Simulation summary

aqueous cleavage of the Si-O bond of Si(OH)3-OGe(OH)3 (a cluster model of SiGe's oxide) by OH⁻ with N(CH3)4⁺, 1 M pre-complexed etchant, +3 explicit H2O, associative route by LC-ωPBE-D3(BJ)/SMD//B3LYP-D4 (remark: this method missed its lab check; the change with temperature is unreliable) => log10(k_Eyring/s⁻¹) per bond at 80 °C with 1 mol/L pre-associated etchant 6.5
Au (#225), Cl interstitial defect (Cl_i), additional low-lying site, Cl in 6-fold Au coordination, offset by 2.06 Å from the nearest unrelaxed Au position by r²SCAN (remark: rough, from a coarse k-mesh) => relaxation volume ΔV_rel 33.3 Å³
W vacancy near the interface of amorphous HfO2 on monolayer WSe2, 3.2 Å into the monolayer WSe2 from interface 2, at a site bonded to 6 Se, Fermi level at the VBM of monolayer WSe2, against bcc W by r2SCAN+rVV10 (remark: one site in one model; the carrier is trapped on other atoms nearby; not checked against measurements) => E_form(q = -1) 5.35 eV
clean Ru(0001), C atom (bonded to H, 2 C and Hf, and to Ru of the surface) of intact adsorbed Hf(MeCp)2Me(OMe), surface coverage 0.63 nm⁻² by PBEsol ΔSCF on r2SCAN+rVV10 geometries (remark: not checked against measurements; partly dissociated, with a bond stretched by over 18%; at best metastable, as a reacted form is lower) => core-level C 1s binding-energy shift (relative to C bonded to H, 2 C and Hf in gaseous Hf(MeCp)2Me(OMe), a mean over 4 such atoms, after adding the adsorbate-free surface's work function) -0.11 eV